Computed values

| Crystal | Space group | System | Method | Remark | Result |
|---|---|---|---|---|---|
| diamond cubic Si | Fd3̄m, No. 227 | hydrogen-palladium pair (Hᵢ–Pd_Si), charge-state-specific ground-state geometry | HSE | the spin is unsure; it may have changed its form | transition level above the valence band top at +2% biaxial strain in the (001) plane in the most favourable orientation (0/-1) 0.653 eV |
| Pd substituting for one Si atom at a depth of 2.1 Å in Sc-terminated ScSi(010) | - | cell axes ordered c < a < b | BEEF-vdW on rescaled rev-vdW-DF2 geometries | the same calculation in rev-vdW-DF2 missed its lab check on pure metals | substitution energy (Pd taken from solid Pd, Si returned to solid Si) 0.44 eV |
| Zn/Ge co-substituted wurtzite AlN with cation-site fractions of 8.33% Zn and 8.33% Ge | - | fully relaxed, one Al₄₀Zn₄Ge₄N₄₈ SQS, uniform switching through the layered hexagonal (P6_3/mmc) structure | r²SCAN | not checked against measurements | switching barrier 279.3 meV per formula unit; energy of the reversed state relative to the start, with the dopants left in place 1.8 meV per formula unit; spontaneous polarization (half the charge switched along c) 135.1 μC/cm² |
| Fe on In's site with added H near the interface of amorphous HfO2 on amorphous In2O3 | - | 3.0 Å into the amorphous In2O3 from interface 1 | r²SCAN | one site in one model; the glass itself may hold the carrier; includes a wider rearrangement of the stack; involves a charge at which the stack's own anions bond to each other; not checked against measurements | transition level above valence band of amorphous In2O3 (+4/+3) 1.05 eV; transition level above valence band of amorphous In2O3 (+4/+2) 0.58 eV; transition level above valence band of amorphous In2O3 (+3/+1) 0.62 eV |
| hydrolytic breaking of the Si-Si bond by aqueous acid (H₃O⁺) in silicon modeled as the cluster SiH₂(OH)-SiH₃ | - | 3 extra explicit H2O, [etchant] = 1 M, direct route, no adduct | ωB97M-V/SMD//B3LYP-D4 | this method missed its lab check; the change with temperature is unreliable; probably too high, as the hydronium must stay beside the bond | Gibbs energy barrier at 80 °C (largest rise from the reactants or any minimum reached first) 162.0 kJ/mol; log10 of the Eyring rate per bond in s⁻¹ (80 °C, 1 mol/L of etchant) -11.1; Gibbs energy barrier at 160 °C (largest rise from the reactants or any minimum reached first) 177.8 kJ/mol; log10 of the Eyring rate per bond in s⁻¹ (160 °C, 1 mol/L of etchant) -8.5 |
| amorphous indium gallium oxide with an atomic In:Ga ratio of 1:5 | - | O atom (bonded to 4 Ga; to 3 Ga without the defect; 3.40 Å from the defect) at an O vacancy holding one H (charge +1; as H on metal; the missing O was bonded to 3 Ga; nearest metals Ga at 1.8 Å, Ga at 2.0 Å, Ga at 2.1 Å, Ga at 3.1 Å and Ga at 3.6 Å) | r²SCAN | not checked against measurements; a learned potential made the glass; without the cell's charged background, about 0.2 eV higher per unit of positive charge; with the core hole its sign may differ | initial-state O 1s binding-energy shift (relative to its element's mean in the defect-free film) -0.18 eV; initial-state O 1s binding-energy shift (relative to the same atom without the defect) -0.16 eV |
| amorphous 1:1:4 indium-gallium-zinc oxide | - | Zn atom (neighbours O at 1.97, 1.99, 2.27 and 2.29 Å; H at 1.64 Å; nearest metal Ga at 2.87 Å; 1.64 Å from the defect) at interstitial H (charge -1; as H on metal; nearest metals Zn at 1.6 Å, Zn at 1.7 Å, In at 2.9 Å, In at 2.9 Å and Zn at 3.0 Å) | LAK ΔSCF on r²SCAN geometries | not checked against measurements; a learned potential made the glass; usually not the lowest form at this charge; without the cell's charged background, about 0.2 eV higher per unit of positive charge | core-level Zn 2p binding-energy shift (relative to its element's mean in the defect-free film) 0.18 eV |
| Ta2C | P-3m1 | Fe migration by the vacancy mechanism, on Ta's site, paired with a vacancy of Ta, rich limits set by the pure elements or spontaneous vacancies, ignoring other compounds | optB86b-vdW on r²SCAN geometries | the same calculation in r2SCAN missed its lab check; diffusion in real samples may be far faster | activation energy of diffusion with equilibrium vacancies (Ta-rich) 7.75 eV; activation energy of diffusion with equilibrium vacancies (C-rich) 6.75 eV |
| amorphous 4:1:1 indium-gallium-zinc oxide | - | O atom (bonded to 3 In; 2.78 Å from the defect) at interstitial H (charge -1; as a hydroxyl; nearest metals In at 2.6 Å, In at 2.6 Å, In at 2.7 Å, Ga at 3.1 Å and In at 3.1 Å) | r²SCAN | such values missed their lab check; a learned potential made the glass; metals trap two of the electrons, and in HSE06 such forms are almost never as stable as charge +1; includes a lasting rearrangement of the glass | quadrupole coupling C_Q of ¹⁷O 4.68 MHz; field-gradient asymmetry η 0.31 |
| α-quartz SiO₂ | P3₂21, No. 154 | nitrogen-germanium pair (N_O–Ge_Si), charge-state-specific ground-state geometry | r²SCAN | not checked against measurements | relaxation volume (charge -1, Fermi level at the valence band top) 7.7 Å³; relaxation volume (charge -1, Fermi level at the conduction band bottom) -7.3 Å³; slope of the formation energy with tensile biaxial strain in the (001) plane (charge -1, Fermi level at the valence band top) -35 meV/%; slope of the formation energy with tensile strain under uniaxial stress along [100] (charge -1, Fermi level at the valence band top, minimum over orientations) -24 meV/%; slope of the formation energy with tensile strain under uniaxial stress along [100] (charge -1, Fermi level at the valence band top, maximum over orientations) -9 meV/% |
| gaseous Zr(NCO)(OMe)3 | - | name: (isocyanato)trimethoxozirconium | binary-encounter-Bethe (BEB) theory on G0W0 levels//ωB97X-D3(BJ) | not checked against measurements | total electron-impact ionization cross section at 12 eV 0.720 Å²; total electron-impact ionization cross section at 15 eV 2.65 Å²; total electron-impact ionization cross section at 20 eV 7.49 Å²; total electron-impact ionization cross section at 30 eV 14.8 Å²; total electron-impact ionization cross section at 50 eV 21.5 Å²; total electron-impact ionization cross section at 70 eV 23.4 Å² |
| amorphous gallium zinc oxide with an atomic Ga:Zn ratio of 2:1 | - | O atom (bonded to 3 Ga; 3.35 Å from the defect) at an O vacancy with one H 3.4 Å away (charge +1; as H on metal; the missing O was bonded to 2 Ga and 1 Zn; the metals nearest to the vacant site are Ga at 1.7 Å, Ga at 2.0 Å, Zn at 2.1 Å, Ga at 3.3 Å and Zn at 3.4 Å) | HSE06 on r²SCAN geometries | such values missed their lab check; a learned potential made the glass | quadrupole coupling C_Q of ¹⁷O 5.81 MHz |
| reaction Cu(dmap)2* → Cu(dmap)* + dmap* on Al-terminated θ-CuAl2(001) precovered with 10.9 O per nm² | - | 1.83 nm² cell, dmap: 1-dimethylamino-2-propoxide | harmonic transition-state theory on rev-vdW-DF2 | this method missed its lab check on clean surfaces' barriers; the layer has a lower arrangement that the search missed; the surface itself rearranges; the layer rearranges into a higher form than its reference, and a lower one may exist | log10 of the reaction probability per collision from the gas (300 °C, if the layer doesn't block it) 0.0 |
| HCOOH* dissociation into HCO* and OH* on Mo(110) with 10.7 preadsorbed CO per nm² | - | supercell area of 1.12 nm² | harmonic transition-state theory on RPBE//rev-vdW-DF2 | the barrier may be too high, as the path starts above the reactants' lowest state | log10 of the backward rate constant in s⁻¹ (300 °C, per site at unit coverages) -0.6 |
| amorphous gallium zinc oxide with an atomic Ga:Zn ratio of 5:1 | - | O atom (bonded to 3 Ga; 3.60 Å from the defect) at interstitial H (charge +1; as a hydroxyl; nearest metals Ga at 2.5 Å, Ga at 2.6 Å, Ga at 2.6 Å, Ga at 2.7 Å and Ga at 3.3 Å) | r²SCAN | not checked against measurements; a learned potential made the glass; includes a lasting rearrangement of the glass; without the cell's charged background, about 0.2 eV higher per unit of positive charge; with the core hole its sign may differ | initial-state O 1s binding-energy shift (relative to its element's mean in the defect-free film) -0.07 eV; initial-state O 1s binding-energy shift (relative to the same atom without the defect) 0.04 eV |
| amorphous phase of GeSe | - | one He atom, one amorphous cell, at the diffusion path's bottleneck, nearest atom 1.94 Å from its center in the gas-free matrix, minimum penetrant–matrix distance He–Ge 2.47 Å | transition-state theory on r²SCAN+rVV10 | not checked against measurements; a learned potential made the glass; uncertain by an order of magnitude or more; a real film may be far more permeable | log10 of the permeability in mol/(m s Pa) (that cell's, dilute gas, 25 °C) -25.6; log10 of the permeability in mol/(m s Pa) (that cell's, dilute gas, 200 °C) -21.1; log10 of the permeability in mol/(m s Pa) (that cell's, dilute gas, 400 °C) -18.7 |
| clean (11̄02) facet of α-phase Al₂O₃ | - | ordered monolayer of the sulfonic acid C10H5F17O3S (R-SO3H → RSO3* + H*, R = 1H,1H,2H,2H-perfluorodecyl, H* on a surface anion), Γ = 2.05 molecules nm⁻², 1/cell | r²SCAN+rVV10 on rev-vdW-DF2 geometries | not checked against measurements | reaction energy per molecule (from the uncoated surface and the gas, negative if favourable) -4.49 eV |
| AlAs (F-43m) with Mg on 1.56% of the Al sites (3.4×10²⁰ cm⁻³) | - | periodic array of neutral dopants, at the undoped r2SCAN lattice | r²SCAN | not checked against measurements | mean linear lattice strain if the cell were freed 0.082 %; linear lattice strain per dopant density 2.39 Å³; calculated change in the band gap from the dopants' lattice strain alone 0.004 eV |
| reaction AlH2(Me-amd)* → AlH(Me-amd)* + H* on Al/Sc-terminated Al3Sc(111) | - | Me-amd: N,N'-dimethylacetamidinate | rev-vdW-DF2 | this method missed its lab check; no saddle, as the path falls straight to the products | energy of the proposed path's top above the adsorbed reactant 0.02 eV |
| aqueous SiF3-OAl(OH)3⁻ | - | starting structure, before any attack on the bond at the dash | B3LYP-D4/C-PCM | continuum solvation is poor at so high a charge | Si-O distance (bond to the leaving group) 1.558 Å |
| interstitial O near the interface of SiO2 on Si(111) | - | 0.4 Å into the Si from interface 2, bonded to 2 Si at charge 0, Fermi level at the VBM of Si, against O2 molecules | HSE | one site in one model; not checked against measurements | formation energy (charge 0) -3.55 eV |
| amorphous 2:1:2 indium-gallium-zinc oxide | - | O atom (bonded to 2 In and 2 Zn; to 1 In and 2 Zn without the defect; 3.95 Å from the defect) at an O vacancy (charge 0; the missing O was bonded to 2 In and 1 Zn; nearest metals In at 1.9 Å, Zn at 2.3 Å, Zn at 2.6 Å, In at 2.7 Å and Zn at 3.2 Å) | r²SCAN | such values missed their lab check; a learned potential made the glass; it may ionize in a larger cell | quadrupole coupling C_Q of ¹⁷O 3.04 MHz; field-gradient asymmetry η 0.85 |
| Ga₂O₃ (amorphous) | - | Ga atom (bonded to 4 O; 3.11 Å from the defect) at an O vacancy (charge +2; the missing O was bonded to 4 Ga; nearest metals Ga at 2.1 Å, Ga at 2.1 Å, Ga at 2.3 Å, Ga at 2.4 Å and Ga at 3.1 Å) | r²SCAN | not checked against measurements; a learned potential made the glass; without the cell's charged background, about 0.2 eV higher per unit of positive charge; with the core hole its sign may differ | initial-state Ga 1s binding-energy shift (relative to its element's mean in the defect-free film) 0.73 eV; initial-state Ga 1s binding-energy shift (relative to the same atom without the defect) 0.59 eV |
| cubic Y2O3 | Ia-3 | Zn on Y's site, charge -2, spin 1/2, on the Y site with 6 O at a mean 2.28 Å, about C1 symmetry, nucleus: O with 1 Zn at 2.01 Å and 3 Y at 2.23 to 2.29 Å, 2.01 Å from the atom with the most spin | r²SCAN on HSE06 geometries | this charge is never the stable one; in a test radical the isotropic part was over 25% off the all-electron value | isotropic ¹⁷O hyperfine coupling a -60.1 MHz; axial ¹⁷O hyperfine coupling b (A∥ = a + 2b) -10.2 MHz |